Calculated properties

With scalar-relativistic Hartree-Fock, we obtain for an isolated pair of neutral Na and Ta atoms (lowest electronic state found, relative to the separate atoms) (remark: not checked against measurements) an E_int at R = 0.6 Å of 637.6 eV, an E_int at R = 0.7 Å of 365.4 eV and an E_int at R = 0.8 Å of 222.8 eV.
Calculations on an isolated pair of neutral Ga and In atoms (lowest electronic state found, relative to the separate atoms) with scalar-relativistic r²SCAN (remark: not checked against measurements) yield an E_int at R = 0.3 Å of 9354.2 eV, an E_int at R = 0.35 Å of 6266.6 eV, an E_int at R = 0.4 Å of 4401.3 eV, an E_int at R = 0.45 Å of 3147.0 eV, an E_int at R = 0.5 Å of 2237.1 eV and an E_int at R = 0.6 Å of 1205.3 eV.